DFT results

Calculations on monoclinic Y₈C₄Bi (space group C2/m) with r2SCAN yield a calculated electronic band gap E_g with SOC included of 0.00 eV.
Calculations on hexagonal Cd₂HgMg₆ (space group P6̄2m) with r2SCAN yield a calculated electronic band gap E_g with SOC included of 0.00 eV.
Calculations on tetragonal CuPdSrSb₂ (space group P4/nmm) with r2SCAN yield a calculated electronic band gap E_g with SOC included of 0.00 eV.
Calculations on tetragonal RuTi₂Hf (space group P4/mmm) with r2SCAN yield a calculated electronic band gap E_g with SOC included of 0.00 eV.
Calculations on monoclinic PaLiRbTe₄ (space group P2₁/m) with HSE06 yield a calculated electronic band gap E_g with SOC included of 0.00 eV.
With r2SCAN, we obtain for LaAu6Al4 (space group P-6m2) a calculated electronic band gap E_g with SOC included of 0.00 eV.
With r2SCAN, we obtain for Ti3PtN (space group Pm-3m) a calculated electronic band gap E_g with SOC included of 0.00 eV.
With r2SCAN, we obtain for monoclinic Pd₂Fe₂Hf₃As₄ (space group Pm) a calculated electronic band gap E_g with SOC included of 0.00 eV.
With r2SCAN, we obtain for monoclinic ZnHf₂Si (space group P2₁/m) a calculated electronic band gap E_g with SOC included of 0.00 eV.
Calculations on triclinic Sb₃SeS₃ (space group P1̄) with HSE06 yield a calculated electronic band gap E_g with SOC included of 0.00 eV.
With r2SCAN, we obtain for monoclinic PtBa₂Ge (space group P2₁/m) a calculated electronic band gap E_g with SOC included of 0.00 eV.
With r2SCAN, we obtain for orthorhombic Au₄BaSi₂ (space group Cmmm) a calculated electronic band gap E_g with SOC included of 0.00 eV.
With r2SCAN+rVV10, we obtain for tetragonal CuBa₂Te₂F₂ (space group P4̄m2) a calculated electronic band gap E_g with SOC included of 0.00 eV.
Calculations on orthorhombic Al₃Nb₁₂Ta (space group Pmmm) with r2SCAN yield a calculated electronic band gap E_g with SOC included of 0.00 eV.
With r2SCAN, we obtain for orthorhombic PtRu₃Y₄ (space group Pmmm) a calculated electronic band gap E_g with SOC included of 0.00 eV.
Calculations on monoclinic PaCr₂Na₃Te₆ (space group C2/m) with r2SCAN+rVV10 yield a calculated electronic band gap E_g with SOC included of 0.00 eV.